Q: What does PBEsol give for the (100) surface plane of In4GaPAs4 in I-4m2 (thickness t = 8.4 Å)?
A: The calculated band gap is 0.88 eV.

Task: estimate the r²SCAN+D3(BJ)-ATM result for the (100) surface plane of t-HfO2 (thickness t = 9.0 Å).
Answer: γ_surf 1.88 J/m2